Within HSE06+D3(BJ), ordered In0.25Ga0.75TeI (P1) is found to have an enthalpy of formation of -0.62 eV atom⁻¹.
Within rMS-RPBEl, FeO3Rb (R-3m) (remark: doubtful: it includes the strain energy of another functional's geometry) is found to have an enthalpy of formation of -1.00 eV atom⁻¹.
FeAsSiO (P4mm) was studied in PBEsol (remark: not the ground state), where its enthalpy of formation equals -0.16 eV atom⁻¹.
Within MACE-MPA-0 (machine-learned potential), PtAgCu2 (P4mm) is found to have an enthalpy of formation of -0.02 eV atom⁻¹.
ordered WSi0.5Ge0.5 (P2/m) was studied in HSE06, where its enthalpy of formation equals 0.42 eV atom⁻¹.
Within SCAN+rVV10, O3SbY (R3m) is found to have an enthalpy of formation of -2.69 eV atom⁻¹.
Cl3GeNa (R3c) was studied in PET-MAD-S 1.6 (machine-learned potential), where its enthalpy of formation equals -1.38 eV atom⁻¹.
Within r2SCAN, GeTaV (P-62m) is found to have an enthalpy of formation of -0.43 eV atom⁻¹.
Within SCAN, K2LaO4Y (P2/m) (remark: doubtful: it includes the strain energy of another functional's geometry) is found to have an enthalpy of formation of -3.02 eV atom⁻¹.
BrClH2K4O2 (Pm) was studied in PBEsol+D3(BJ), where its enthalpy of formation equals -1.70 eV atom⁻¹.
Within r2SCAN, Ba2ZnSi (Amm2) is found to have an enthalpy of formation of -0.34 eV atom⁻¹.
CuSn2 (Fm-3m) was studied in HSE06, where its enthalpy of formation equals 0.06 eV atom⁻¹.